| crystal | space group | case | theory | remark | calculated band gap E$_g$ [eV] |
|---|---|---|---|---|---|
| AgAsNa$_2$S$_4$ (100) surface | I$\bar{4}$, no. 82 | slab thickness = 3.5 Å | TASK | - | 3.08 |
| Al$_2$O$_5$SSi$_2$ | Cm, no. 8 | - | HSE | - | 5.80 |
| Br$_4$CsSTa | C2, no. 5 | - | HSE | - | 2.93 |
| MoTe$_8$Ti$_2$Zr | P2/m, no. 10 | sheet, N = 2 layers | HSE | not the ground state | 0.00 |